1. Ni2Si (space group Pnma), V_Ni defect, Ni 4c site with nearest-neighbor Si at 2.29 Å: r2SCAN + dilute-defect thermodynamics (remark: not checked against measurements) effective defect formation energy in the stoichiometric compound at low temperature 0.89 eV